{"formula": "ordered In0.5Al0.5N", "sg": "Cm, no. 8", "xc": "r2SCAN+rVV10", "mean atomic volume [Å^3/atom]": 12.7}